Calculated properties

Task: estimate the r2SCAN with HSE06 band edges result for interstitial Mn in Si2CN4 [Aea2] (with chemical potentials relative to the elements of -1.38 eV for Mn) (remark: a lower state may be missing; the host itself is unstable; the chemical potentials are unsure; not checked against measurements).
Answer: E_f(q = +1, E_F = E_VBM) 0.30 eV, E_f(q = 0, E_F = E_VBM) 3.48 eV, E_f(q = -1, E_F = E_VBM) 7.27 eV, E_f(q = -2, E_F = E_VBM) 11.40 eV and defect formation energy at mid-gap 3.19 eV

Q: What does ωB97M-V/SMD//B3LYP-D4 give for the fourth transition state in the aqueous cleavage of the Ge-O bond of GeF3-OSi(OH)3 (a cluster model of a silicate of Ge) by H2O2 (keeping its O-O bond) (3 further explicit waters, etchant at 1 mol/L, associative path; at this point: Ge-O breaks)?
A: The Ge(central)–O(leaving) Wiberg index is 0.08, the partial charge on the central Ge from IAO population analysis is 1.86 e and the net atomic charge of the leaving O from IAO population analysis is -0.89 e.

Q: What does DFT (PBEsol) give for Cl diffusion along the Σ5 (001) twist GB in fcc Ir (remark: the same calculation in r2SCAN missed its lab check; may depend on the cell's width)?
A: The Cl interstitial(cy) migration barrier along [310] is 2.09 eV and the Cl interstitial(cy) migration barrier along [-130] is 2.09 eV.

Task: estimate the rev-vdW-DF2 result for the band of the C-H stretch of CH bonded to two C and Ru (5 modes per cell) at the reacting site after the step N-H* + RuCp2 → N-Ru(C5H5)* + CpH on β-Si3N4(0001) (NH2: 6.0 nm⁻², NH: 6.0 nm⁻²) (1.5 nm² surface cell) (remark: the product may have lower forms).
Answer: ⟨d⟩ of the stretching bonds 1.090 angstrom

Q: What does r2SCAN meta-GGA give for a Si dangling bond (backed by three Si, a centre of the Pb family) near the interface of SiO2 on Si(001), model 3 (0.9 Å into the Si from interface 1, total charge 0, reaction: Si-H + NH3 → Si-NH2 + H2) (remark: one path at one site in one model; not checked against measurements)?
A: The ΔE_IS relative to a lone neutral passivated DB and NH3 gas is -0.05 eV, the E(TS) w.r.t. isolated passivated site (q = 0) + gas-phase NH3 is 1.29 eV and the E_final − [E(isolated neutral passivated site) + E(NH3, gas)] is 0.14 eV.

Task: estimate the r2SCAN+rVV10 result for a gain peak (mostly the O-H stretch of weakly hydrogen-bonded OH bonded to Si) in the infrared difference spectrum (after less before, reacting groups only, field normal to the surface, 20 cm-1 line width) of the step O-SiMe3* + Si2Cl6 → O-Si(SiCl3)Cl2* + SiMe3Cl (earlier: SiMe3(NMe2) binds at O-H and loses NMe2 as HNMe2; SiCl3 = trichlorosilyl) on (101) surface of α-cristobalite SiO2 with 4.9 Q³ silanols/nm² (1.6 nm² surface cell) (remark: not checked against measurements; the product may have lower forms).
Answer: IR intensity gain per cell, expressed as a single line of equal peak height 89 km/mol

Q: What does r2SCAN meta-GGA give for a Zn atom (bonded to 4 O; 3.32 Å from the defect) at interstitial H (charge -1; as H on metal; nearest metals Zn at 1.6 Å, Zn at 1.8 Å, Ga at 3.1 Å, Ga at 3.1 Å and Zn at 3.3 Å) in a-GaZnO (Ga:Zn = 1:1) (remark: not checked against measurements; a learned potential made the glass; usually not the lowest form at this charge; without the cell's charged background, about 0.2 eV higher per unit of positive charge; with the core hole its sign may differ)?
A: The initial-state zinc 1s core-electron binding energy minus its mean value in the film without defects is 0.19 eV and the defect-induced initial-state shift in the Zn 1s binding energy of the same atom is -0.26 eV.

Task: estimate the rev-vdW-DF2 result for an ordered monolayer of the phosphonic acid C12H24F3O3P (R-PO(OH)2 → RPO3H* + H*, R = 12,12,12-trifluorododecyl, H* on a surface anion) on pristine (-111) facet of monoclinic-phase ZrO2 (2.25 × 10¹⁴ molecules/cm², 1 per cell) (remark: this kind of calculation missed its lab check; such changes were mostly too negative; protons moved, so the layer isn't quite the equation's product).
Answer: Φ_coated − Φ_uncoated (step in E_vac at zero band bending) -0.02 eV

Q: What does r2SCAN+rVV10//rev-vdW-DF2 give for an adlayer of atomic P on Al-terminated Ni2Al3(10-11) (1.21 nm² cell) (remark: not checked against measurements)?
A: The ΔE_f per adsorbate at 10.8 nm^-2 vs. PH3(g) and H2(g), mean is -0.77 eV, the ΔE_f per adsorbate at 12.4 nm^-2 vs. PH3(g) and H2(g), mean is -0.63 eV and the ΔE_f per adsorbate at 13.2 nm^-2 vs. PH3(g) and H2(g), mean is -0.58 eV.

Task: estimate the HSE06 hybrid DFT result for an O vacancy near the interface of nitrided SiO2 on 4H-SiC(11-20) (3.4 Å into the amorphous SiO2 from interface 1, at a site bonded to 2 Si) (remark: one site in one model).
Answer: total spin moment in charge state +1 1 μB, minimum silicon–silicon separation across the vacancy in the +1 charge state 3.14 angstrom and largest Hirshfeld atomic magnetic moment, on Si, in charge state +1 0.38 μB

Task: estimate the DD-r2SCAN + one-dimensional multiphonon theory with HSE06 coupling result for Ga on Zn's site next to Zn on Ga's site in InGaZnO4 [P2/m] (with its cations ordered, net spin 1 μB at charge +1 and 0 μB at charge 0, in a metastable form at charge +1) (remark: from an extrapolated curve; near or past the s-wave limit, so it only shows fast capture; such values missed their lab check badly, and real capture can be far faster).
Answer: direct multiphonon-emission cross section for valence-band hole capture at 300 K, q = 0 2.1e-14 cm²

Q: What does harmonic transition-state theory on r2SCAN+rVV10//rev-vdW-DF2 give for the elementary step *Ti(CH3)Cl2 → *Ti(CH3)Cl + *Cl on the Si/Ti-terminated (131) facet of TiSi2 (C54 structure, a < b < c) (remark: the same calculation in rev-vdW-DF2 missed its lab check on barriers)?
A: The log10 of the forward rate constant in s⁻¹ at 200 °C is 2.9, the log10 of the forward rate constant in s⁻¹ at 300 °C is 4.6, the log10 of the forward rate constant in s⁻¹ at 400 °C is 5.7 and the lg(k_rev/s⁻¹) at 300 °C, site-normalised, unit coverages is 4.1.

Q: What does CCSD(T)//ωB97X-D3(BJ) give for gaseous InMe2Ph (name: dimethyl(phenyl)indium) (remark: not checked against measurements)?
A: The vertical IE is 9.02 eV, the adiabatic ionisation potential (AIP) is 8.12 eV, the adiabatic EA is 0.51 eV and the vertical electron detachment energy of the anion is 1.23 eV.

Task: estimate the r2SCAN molecular dynamics result for one impact of a neutral 50 eV Ar atom on pristine (-111) facet of m-HfO2 (off-normal angle 30°, line of incidence missing Hf at 1.2 Å below the top by 0.55 Å and O at 0.6 Å below the top by 1.68 Å, substrate at 0 K) (remark: one trajectory, not a mean).
Answer: end-of-run kinetic energy of the non-escaping atoms at t = 323 fs 7.39 eV, ΔE_pot(t_end = 323 fs) 12.60 eV and energy lost to the surrounding solid (modeled as damping) by the end of the simulation at 323 fs 6.75 eV

Q: What does PBEsol on HSE06 geometries give for a nearest-neighbor Ga_Si–V_C pair in 4H-silicon carbide [P63mc, No. 186] (polytype: 4H, defect charge: 0, total spin: 1/2, Si site: hexagonal, C site: quasi-cubic, approx. defect point group: Cs)?
A: The net unpaired spin on all carbon atoms combined is 0.29 electrons, the net unpaired spin on all gallium atoms combined is 0.02 electrons and the net unpaired spin on all silicon atoms combined is 0.69 electrons.

Task: estimate the r2SCAN+rVV10 result for Zn_4 cluster on Ru(0001) fully covered with H occupying the fcc hollow sites (most favorable stacked or standing-up configuration).
Answer: minimum intra-cluster Zn-Zn bond length 2.37 angstrom, d_min to surface H 1.97 angstrom, Q_Bader of the cluster 1.10 e, net spin magnetisation of the cluster by Hirshfeld partitioning 0.0 μB and binding energy of the cluster to the surface, relative to the free cluster in the same frozen geometry (positive if bound) 3.89 eV

Q: What does DD-RSH-CAM give for Ir_B in c-boron nitride?
A: The E_ZPL (electron capture, initial charge +1) is 3.35 eV, the E_rel (e⁻ capture at q = +1) is 0.47 eV, the average vibrational quantum for electron capture by a centre of charge +1 is 139 meV, the configuration-coordinate crossing-point barrier for electron capture by the +1 charge state is 4.40 eV, the luminescence band maximum for radiative capture of an electron by the defect with charge +1 is 2.88 eV and the spectral width of the emission at T = 300 K (e⁻ capture, initial q = +1) is 0.61 eV.

Task: estimate the r2SCAN ΔSCF on HSE06 geometries result for an O atom (bonded to 1 Si at 1.71 Å and 3 Hf at 2.26 to 2.33 Å; 2.0 Å into the amorphous HfO2 from the SiO2/HfO2 interface nearest the channel's upper face) in a stack of HfO2/SiO2 on Si0.5Ge0.5(001) strained to Si (remark: atoms' shifts narrowly missed their lab check; one small model of the interface; the alloy is an ordered stand-in; a final state kept from drawing electrons into an empty level; includes this model's interface dipole).
Answer: O 1s binding energy shift with respect to the average peak position within the amorphous SiO2 on the upper surface of the channel -0.33 eV

Task: estimate the HSE06 hybrid DFT result for tetragonal Hf0.5Zr0.5O2:Y,P (P42/nmc, 6.25% Y and 6.25% P relative to all cations) (no applied stress, one SQS realization with cell contents Hf14Zr14Y2P2O64) (remark: not checked against measurements; the tetragonal cell is distorted, and is tetragonal only on average).
Answer: shortest pseudocubic lattice parameter 5.083 angstrom, middle pseudocubic lattice parameter 5.115 angstrom and length of the longest pseudocubic cell edge 5.193 angstrom

Task: estimate the RPBE//rev-vdW-DF2 result for the surface reaction CH3OH(ads) → CH3O(ads) + H(ads) on Cp-covered Mo(321) (2.4 Cp nm⁻²) (supercell area of 1.67 nm²) (remark: the layer has a lower arrangement that the search missed).
Answer: reverse activation barrier from the separately adsorbed products 1.90 eV

Task: estimate the harmonic transition-state theory on r2SCAN+rVV10//rev-vdW-DF2 result for dissociation of adsorbed cyclo[C(CHCH)CHCHCHCH] into cyclo[C(CHC)CHCHCHCH]* and H* on Al/Ru-terminated RuAl(110) (remark: the same calculation in rev-vdW-DF2 missed its lab check on barriers; the slab's lower magnetic state isn't used).
Answer: log10 of the forward rate constant in s⁻¹ at 200 °C 9.0, log10 of the forward rate constant in s⁻¹ at 300 °C 9.7, log10 of the forward rate constant in s⁻¹ at 400 °C 10.3 and lg(k_rev/s⁻¹) at 300 °C, site-normalised, unit coverages 6.8

Q: What does HSE06 hybrid DFT give for Ag_In in ordered In0.5Al0.5P [P-4m2, No. 115]?
A: The max. stable charge state q is 1 e and the lowest stable charge state q is -2 e.

Task: estimate the PBEsol on r2SCAN geometries result for the recoil ejection of Br from the surface of hydroxylated α-Al2O3(0001), with 15.3 bridging OH per nm², then modified (OH replaced by Br: 0.7 per nm²) (1.37 nm² slab at 0 K, outermost Br launched along the outward normal, 1 bond to substrate Al) (remark: not checked against measurements).
Answer: unrelaxed removal energy of neutral Br (all atoms fixed) 4.89 eV

Q: What does r2SCAN+rVV10 + transition-state theory with a kT/h prefactor give for an O dangling bond (backed by one Al) near the interface of amorphous Al2O3 on monolayer MoS2 (0.9 Å into the amorphous Al2O3 from interface 2, total charge 0, reaction: O-H → bare O + H on a nearby anion) (remark: one path at one site in one model; a route with other bond changes is lower; not checked against measurements)?
A: The log10 k_f (k_f in s⁻¹, ZPE-corrected) at 125 °C is -31.6, the log10 k_f (k_f in s⁻¹, ZPE-corrected) at 400 °C is -13.2, the common logarithm of the zero-point-corrected back-reaction rate in s⁻¹ at 125 °C is 9.0 and the common logarithm of the zero-point-corrected back-reaction rate in s⁻¹ at 400 °C is 10.8.

Q: What does r2SCAN meta-GGA give for fluorine substituting for oxygen in amorphous indium gallium zinc oxide (In:Ga:Zn = 2:3:1) (O site coordinated by one Ga (1.91 Å), two Zn (1.95, 1.98 Å) and one In (2.20 Å) in the pristine host, Fermi level at CBM, relative to ½F2 and ½O2) (remark: a learned potential made the glass; not checked against measurements; one site in one model; a lower form of another sort isn't counted)?
A: The energy of formation for charge state +1 is -0.53 eV.

Task: estimate the r2SCAN meta-GGA result for an O atom (bonded to 2 In and 2 Zn; 3.86 Å from the defect) at interstitial H (charge -1; as a hydroxyl; nearest metals Zn at 2.3 Å, Zn at 2.4 Å, Zn at 2.4 Å, In at 2.7 Å and Zn at 2.8 Å) in a-InZnO (In:Zn = 1:3) (remark: not checked against measurements; a learned potential made the glass; it may ionize in a larger cell; metals trap two of the electrons, and in HSE06 such forms are almost never as stable as charge +1; includes a lasting rearrangement of the glass; without the cell's charged background, about 0.2 eV higher per unit of positive charge; with the core hole its sign may differ).
Answer: initial-state oxygen 1s core-electron binding energy minus its mean value in the film without defects -0.05 eV and defect-induced initial-state shift in the O 1s binding energy of the same atom -0.20 eV

Q: What does r2SCAN+rVV10 give for the etch step *GaF2 + HCl(g) → *GaF2-Cl + H (on 1 O) (HCl splitting its H-Cl bond) on fluorinated β-Ga2O3(010) with 2.9 terminal F and 8.7 μ-F per nm² (at a site with one Ga that starts bonded to F at 1.75, F at 1.99, O at 1.87, O at 1.87 and O at 2.05 Å, 1.37 nm² cell) (remark: not checked against measurements; the surface is metastable, as it has a lower form)?
A: The E_ads of the reactant (negative if bound) is -0.76 eV and the energy of the product state with respect to the non-interacting reactants is -0.75 eV.

Task: estimate the optB88-vdW//rev-vdW-DF2 result for Ni(tmeda)Cl2* + Al* → Ni(tmeda)Cl* + AlCl* on the Ni(111) surface (tmeda: tetramethylethylenediamine) (remark: this method puts whole depositions too far uphill).
Answer: energy change of the surface reaction, each species adsorbed on its own -1.66 eV

Task: estimate the optB88-vdW//rev-vdW-DF2 result for RhCl3* → RhCl2* + Cl* on Rh(111) precovered with 23.8 B/nm² (supercell area of 1.01 nm²) (remark: the same calculation in rev-vdW-DF2 missed its lab check on clean surfaces' barriers; the layer has a lower arrangement that the search missed; the saddle has no imaginary mode on a rigid slab; the surface itself rearranges; counts from the reactant's rearranged layer; the saddle is mainly another motion than the bond's breaking).
Answer: E_TS − E(gas-phase reactant) -5.50 eV

Task: estimate the r2SCAN meta-GGA result for the bound P–vacancy pair, with the vacancy on the Si site, in dinickel silicide [Pnma, No. 62] (P coordinated by 9 Ni) (remark: not checked against measurements; the lowest interstitial has a host atom off its site, which may take a high barrier to reach; in the undisturbed crystal it would dissolve less, bind to vacancies more strongly and perhaps move faster).
Answer: binding energy of interstitial phosphorus to the vacancy excluding ZPE (positive for attraction) 4.98 eV and binding energy E_b between the vacancy and the P interstitial (zero-point vibrations included, positive if binding is favourable) 4.99 eV

Task: estimate the ωB97X-D3(BJ) result for the gas-phase ligand exchange MoH2Cl3 + AlH3 → MoH3Cl2 + AlH2Cl.
Answer: bond length r(Mo–Cl) (reactant 1, reacting bond) 2.25 angstrom, Mayer bond order of the reacting Mo-Cl bond in the first reactant 1.08, q(Mo) (Hirshfeld, reactant 1) 0.56 e, Al–H interatomic distance for the bond undergoing reaction in the second reactant 1.59 angstrom, Mayer bond order in reactant 2 of the Al–H bond involved in the reaction 0.95 and Hirshfeld atomic charge q(Al) in the second reactant 0.49 e

Task: estimate the RPBE at r2SCAN's lattice result for a nearest-neighbor S_C–H_i pair in cubic diamond (carbon) (charge +1, C3v symmetry, local vibrational mode: the highest of 2, mainly a stretch of S-H).
Answer: vibrational frequency in the harmonic approximation 3075 cm-1